DFT (r2SCAN) run on TbPdTl [#189] finished: bulk modulus = 93 GPa
DFT (r2SCAN) run on rubidium orthophosphate [#62] finished: bulk modulus = 38 GPa
r²SCAN+U run on Ca2AlMoO6 [#14] finished: bulk modulus = 188 GPa
DFT (r2SCAN) run on K3Cu3P2 [#166] finished: bulk modulus = 30 GPa
r²SCAN+rVV10 run on Ba2PI [#166] finished: bulk modulus = 30 GPa
DFT (r2SCAN) run on Ti2VCo3 [#164] finished: bulk modulus = 173 GPa
DFT (r2SCAN) run on Sc2ZrRh4Zn [#166] finished: bulk modulus = 165 GPa
r²SCAN+rVV10 run on PdGa2I8 [C2/m] finished: bulk modulus = 10 GPa
DFT (r2SCAN) run on Sr2BiZnO5 [#36] finished: bulk modulus = 101 GPa
DFT (r2SCAN) run on La4Au [#87] finished: bulk modulus = 28 GPa
DFT (r2SCAN) run on Ti2VSbN [#63] finished: bulk modulus = 143 GPa
DFT (r2SCAN) run on BaSr2ZrO5 [#71] finished: bulk modulus = 110 GPa
DFT (r2SCAN) run on β-sodium acid sulfate finished: bulk modulus = 31 GPa
DFT (r2SCAN) run on Sc6Ru5 [#71] finished: bulk modulus = 122 GPa
r²SCAN+rVV10 run on Y6Sb3As2Se [#12] finished: bulk modulus = 74 GPa
r²SCAN+rVV10 run on KInP [C2/m] finished: bulk modulus = 32 GPa
DFT (r2SCAN) run on MnRh6Cu [P4/mmm] finished: bulk modulus = 230 GPa
DFT (r2SCAN) run on ScNb3Fe8 [#160] finished: bulk modulus = 156 GPa
r²SCAN+rVV10 run on Pd2SbTe2 [#194] finished: bulk modulus = 70 GPa
DFT (r2SCAN) run on SrYPd4In2 [#187] finished: bulk modulus = 72 GPa
r²SCAN+U run on CoRuF6 [#1] finished: bulk modulus = 67 GPa
DFT (r2SCAN) run on CaTiNbIr2 [#119] finished: bulk modulus = 149 GPa
DFT (r2SCAN) run on Tm3Pt4 [#148] finished: bulk modulus = 133 GPa
DFT (r2SCAN) run on magnesium disulfate [#2] finished: bulk modulus = 37 GPa
DFT (r2SCAN) run on Y4Al2O9 [P21/c] finished: bulk modulus = 130 GPa
r²SCAN+rVV10 run on Y8Sn3Te4Se [R-3m] finished: bulk modulus = 63 GPa
DFT (r2SCAN) run on Pd5GeBi [#123] finished: bulk modulus = 146 GPa
DFT (r2SCAN) run on PbHoCuSe3 [#62] finished: bulk modulus = 53 GPa
DFT (r2SCAN) run on WRu5 [#189] finished: bulk modulus = 336 GPa
DFT (r2SCAN) run on Ca2WO5 [#14] finished: bulk modulus = 123 GPa
r²SCAN+rVV10 run on La8Bi3SbTe4 [#166] finished: bulk modulus = 57 GPa
DFT (r2SCAN) run on YAu6In [#12] finished: bulk modulus = 117 GPa